Calculated properties

* Sn$_4$PtIr (P4/mmm): PBEsol (remark: doubtful) mixing enthalpy with respect to Fm-3m PtSn$_2$ and Fm-3m IrSn$_2$ -27.64 meV per atom